{"formula": "an O vacancy with added H near the interface of amorphous HfO2 on amorphous InGaZnO4", "case": "2.0 Å into the amorphous InGaZnO4 from interface 2", "xc": "r²SCAN", "remark": "one site in one model; a nearby site is lower; a lower state of another sort isn't counted; a lower structure may be missing; the passivant doesn't stay bonded at the defect; its depth differs with its charge; not checked against measurements", "energy released on binding a free H atom, with the defect in charge state +2 both before and after [eV]": 2.07}